[r²SCAN+rVV10] trigonal TaW3SSe7 (P3m1, no. 156): density of states within about 0.4 eV of the Fermi level = 0.197 states/eV per atom